Calculated properties

Crystal; Symmetry; System; Functional; Remark; CBM effective mass [m_e]
Li4TeSeO8; Amm2; -; PBEsol; -; 0.69
ZnSiO3; C2/m; -; PBEsol; -; 0.40
PbSc2SnO6; R3; -; mBJ; -; 0.94
KO3Br; R3m; -; PBEsol; -; 0.67
Ge2Sb4SeTe7; Cm; -; optB88-vdW; doubtful: the gap is so narrow that the bands may be inverted; 0.20
ordered NaTa0.5Nb0.5S3; R3; -; PBE; -; 0.51
GaBAsSb; R3m; -; PBE+D3; -; 0.30
Sn2BiNbO6; R3; isolated sheet, 1-layer slab; MS2; -; 7.16
KCu3S2; C2/m; -; PBEsol; -; 0.23
Cs2CaHgF6; Fm-3m; -; WC; -; 0.65
ordered AlP0.875Sb0.125; Cm; -; PBE+D3(BJ); doubtful; 0.40
Tl2SrPbI6; C2/m; -; AM05; -; 0.35
α-MoO3; Pnma; -; GLLB-SC; -; 1.19
NaLi4ReO6; C2; -; r2SCAN; -; 1.93
Na2LiN3C3O3; Cm; -; PW91; -; 0.67
HfSn4S10; C2/m; isolated sheet, layer count 2; PBE+D3(BJ); doubtful: the k-mesh, or the interpolation on it, may be too coarse; 0.81
ordered In0.5Sc0.5N; Pmmn; -; PBE; -; 0.23
As4S2Se2Br3Cl; Pm; -; LDA; -; 0.32
MgHg3Zn4S8; R3m; -; optB88-vdW; -; 0.10
MgCl2; Pmma; isolated sheet, layer count 2; TPSS; -; 0.38
ScAlInN3; Cc; -; PBE; -; 0.34
ScInGa2O6; R3; -; PBEsol; -; 0.29
ordered Ga0.4Al0.6As; R3m; -; PBEsol; -; 0.06
ordered Mg0.5Zn0.25Hg0.25Se0.25Te0.75; Pm; -; PBE+D3(BJ); -; 0.08